Simulation summary

We ran HISS on interstitial Ru in monoclinic HfO2 (P21/c) (net spin 1 μB at charge -1 and 0 μB at charge -2) (remark: one charge is never the lowest (negative U); such values missed their lab check) and found that its reorganisation energy λ for q = -1, starting at the q = -2 equilibrium geometry is 1.01 eV, its SHR in charge state -1, from the geometry of charge state -2 is 28, its ħΩ (charge -1, -1/-2 configuration coordinate) is 30 meV, its reorganisation energy λ for q = -2, starting at the q = -1 equilibrium geometry is 0.99 eV, its SHR in charge state -2, from the geometry of charge state -1 is 27 and its ħΩ (charge -2, -1/-2 configuration coordinate) is 30 meV.